Computed values

Formula & Symmetry & Functional & Remark & max. atomic spin moment m$_s$ [μB] \\
\hline
orthorhombic CuGeO3 & Pmma & N12 & not the ground state; doubtful & 0.035 \\